compound & case & functional & remark & result \\
\hline
vacuum-separated ZrO₂ (001) slab containing 8 cation layers and constructed from the monoclinic structure (space group P21/c) & 2 H₂O adsorbed on each surface per 27 Å² cell & r2SCAN+rVV10 & not checked against measurements & mean cation–anion bond length in cation layer 1 (numbered from the surface, average of the two faces) 2.148 Å; mean cation–anion bond length in cation layer 2 (numbered from the surface, average of the two faces) 2.141 Å; mean cation–anion bond length in cation layer 3 (numbered from the surface, average of the two faces) 2.142 Å; mean cation–anion bond length in cation layer 4 (numbered from the surface, average of the two faces) 2.142 Å \\
gas-phase reaction TiCp(OiPr)3 → TiCpH(OiPr)2 + Me2CO & - & PBE0-D3(BJ) & not checked against measurements & reaction enthalpy ΔHr at T = 298 K 179.5 kJ/mol; entropy of reaction at 298 K and 1 bar 185 J/(mol K) \\
a (110) superlattice of rutile TiO2 and ZrO2 & 1 and 1 cation planes in turn, stress-free, space group Pc, the ideal rutile cell's axes a ≤ b & r2SCAN+rVV10 & not checked against measurements & unit cell parameter a 4.752 Å; lattice parameter b 4.752 Å; lattice parameter c 3.133 Å; cell volume divided by the number of formula units 35.37 Å^3; maximum deviation from 90° of the angles between lattice vectors 1.3 deg \\
wurtzite Al₀.₇₅Sc₀.₂₅N with Be on 18.8% of the cation sites and compensating vacancies on 6.25% of the N sites & unstressed single-domain crystal, disorder represented by a single Al₂₇Sc₁₂Be₉N₄₅ quasirandom cell & PBEsol & the same calculation in r2SCAN+rVV10 missed its lab check & 33 component of the piezoelectric strain tensor d 36.9 pm/V; 31 component of the piezoelectric strain tensor d -13.2 pm/V; 15 component of the piezoelectric strain tensor d -1.1 pm/V; clamped-film piezoelectric coefficient d33,f along c 17.25 pm/V \\
amorphous Al₂O₃ surface bearing 7.2 OH groups per nm² & reaction O-H* + SiPh(OMe)3 → O-SiPh(OMe)2* + MeOH (SiPh(OMe)3 = trimethoxy(phenyl)silane), 10 Pa gas pressure, 2.22 nm² cell & transition-state theory on ωB97M-V//r2SCAN+rVV10 & r2SCAN+rVV10 missed its lab check on sticking probabilities; a higher saddle may lie on the way; a lower path may exist; an unconfirmed saddle; one patch of a glass that a learned potential made; the saddle may be that of another motion; the slab has a lower form; with estimated vibrations & log10(r_net / s⁻¹) per site at 150 °C, competing reactions neglected 4.3; log10(r_net / s⁻¹) per site at 250 °C, competing reactions neglected 4.2; log10(r_net / s⁻¹) per site at 350 °C, competing reactions neglected 4.2; log10(r_net / s⁻¹) per site at 450 °C, competing reactions neglected 4.1 \\
gaseous AuCl(PH3) & name: chloro(phosphine)gold & ωB97M-V without VV10//ωB97X-D3(BJ) & - & μ 7.55 D \\
gaseous CHFBr2 & name: dibromofluoromethane & binary-encounter-Bethe (BEB) theory on Hartree-Fock orbitals with an ωB97M-V threshold & not checked against measurements & electron-impact TICS at 12 eV 0.227 Å²; electron-impact TICS at 15 eV 1.61 Å²; electron-impact TICS at 20 eV 3.91 Å²; electron-impact TICS at 30 eV 7.08 Å²; electron-impact TICS at 50 eV 9.70 Å²; electron-impact TICS at 70 eV 10.2 Å² \\
zb-AlN:Er with Er on 25% of cation sites & stress-free, Al₃₆Er₁₂N₄₈ SQS supercell, one configuration & r2SCAN & not checked against measurements & energy above the wurtzite phase 110.9 meV per formula unit \\
indium gallium oxide (amorphous, 3 In per 1 Ga) & O atom (bonded to 1 In and 2 Ga; to 2 In and 1 Ga without the defect; 2.91 Å from the defect) at interstitial H (charge -1; as a hydroxyl; nearest metals In at 2.6 Å, In at 2.6 Å, In at 2.7 Å, Ga at 2.8 Å and Ga at 2.9 Å) & LAK on r2SCAN geometries & such values missed their lab check; a learned potential made the glass; it may ionize in a larger cell; metals trap two of the electrons, and in HSE06 such forms are almost never as stable as charge +1 & oxygen-17 quadrupolar coupling C_Q 4.67 MHz \\
bare TiN(100) surface & reaction [C2H3O2]* + Mo(C6H6)2 → [C2H3O2]Mo(C6H6)* + C6H6 at a full inhibitor layer of acetic acid (bound by AcOH → C2H3O2* + ½ H2; 5.6 per nm²), surface cell area 1.78 nm² & optB88-vdW//r2SCAN+rVV10 & not checked against measurements; a structure isn't fully relaxed; from a constrained structure, not a true saddle & ETS − E(separated reactants) 2.98 eV \\
surface reaction H₂O* + Cl* ⟶ HCl* + OH* on the Al/Sc-terminated Al₃Sc(111) slab & - & rev-vdW-DF2 & this method missed its lab check & activation barrier with respect to the separately adsorbed reactants 0.85 eV \\
electrochemical reduction of [SnCl₃(OH)₂(H₂O)]⁻(aq) to [SnCl₃]⁻(aq) + 3 H₂O by 2 e⁻ and 2 H⁺ & - & r2SCAN-D4/SMD//B3LYP-D4 with 12 explicit outer waters & the method's mean absolute error on like measurements is 0.30 V & E°_red (vs. SHE) 0.15 V \\